With r2SCAN meta-GGA, we obtain for Ru2Pt intermetallic (P-6m2) a DOS within ~0.2 eV of EF of 1.001 states/eV per atom.

With SevenNet-0 (machine-learned potential), we obtain for YCd2SbO6 (R3) an arithmetic mean of the Voigt and Reuss shear moduli of 58.44 GPa, an E_Hill of 154.4 GPa, an elastic tensor component C11 of 244.4 GPa, an elastic tensor component C12 of 126.9 GPa, an elastic tensor component C13 of 101.1 GPa and an elastic tensor component C33 of 177.2 GPa.